When cubic OsZrSb in No. 216 is calculated with r2SCAN, the mass per unit volume is 10.48 g cm⁻³, the ΔE vs. competing phases is 72 meV per atom, the energy of cohesion is 5.92 eV per atom and the density of states at the Fermi level is 1.28 per eV per atom.
When monoclinic Cu₂PbO₂ in No. 15 (temperature: 300) is calculated with Boltzmann equation in PET-MAD, on a structure that the potential relaxed and DFT didn't, the average lattice thermal conductivity at 300 K from the Boltzmann transport equation with a machine-learned potential is 2.99 W/(m·K), the BTE-calculated κ_latt in the direction of easiest heat flow at 300 K (ML interatomic potential) is 3.70 W/(m·K), the lattice thermal conductivity along the least conductive direction at 300 K (BTE, machine-learned potential) is 2.55 W/(m·K), the max/min LTC anisotropy at 300 K (MLIP-BTE) is 1.45, the MLIP-BTE average κ_lat at 300 K with no isotope scattering is 3.00 W/(m·K) and the MLIP-BTE average phonon linewidth normalized by frequency at 300 K is 2.23 %.